First-principles data

Within DFT-LDA, LaIrPdSb2 (space group P4/nmm, #129) is found to have a density of states within about 0.2 eV of the Fermi level of 0.421 states/eV per atom. Yb3InC (space group Pm-3m, #221) was studied in SCAN, where its density of states within about 0.2 eV of the Fermi level equals 1.443 states/eV per atom.